Computed values

With SCAN+rVV10, we obtain for a neutral hydrogen interstitial defect in Y2ScGaN4 (space group C2/m) (32-atom supercell) a calculated max. energy gap near E_F of 1.114 eV and a calculated E_gap (HOMO-LUMO) of 0.000 eV.

With r²SCAN, we obtain for MgIr4 (space group I4/m) a formation enthalpy of -0.15 eV atom⁻¹.

With r²SCAN, we obtain for Mg4TiPt5(110) surface (space group P4/mmm) (8.3 Å thick layer) a surface energy γ of 1.56 J m⁻².

Calculations on W substituting for Mo in Mo2CrMn3 (space group R-3m) (1 in 8) with GGA-PBEsol yield a density of states N(E) averaged over approximately E_F ± 0.4 eV of 1.327 states/eV per atom, a total magnetization of the cell of 0.001 μ_B and a highest spin moment of any atom of 0.000 μ_B.